{"compound": "boron at the Σ9 (221)[1-10] symmetric tilt grain boundary in fcc iridium", "system": "one solute atom per 0.89 nm²", "method": "DFT (PBEsol)", "remark": "the same calculation in r2SCAN missed its lab check", "min E_seg vs. interstitial solute in bulk Ir (E_seg < 0: segregation favored) [eV]": -1.90}